Crystal & System & Method & Remark & Transition-state destabilization relative to the clean surface, both energies referenced to the gas (positive = less stable) [eV] \\
\hline
conversion of adsorbed Ru(acac)2(CO)2 into adsorbed Ru(CH3C(O)CHC(CH2)O)(acac)(CO)2 plus adsorbed H on Ru(0001) covered beforehand with 15.7 Zn per nm² & 1.59 nm² cell, acac: acetylacetonate & rev-vdW-DF2 & this method missed its lab check on clean surfaces' barriers; it binds differently on the clean surface & 3.93 \\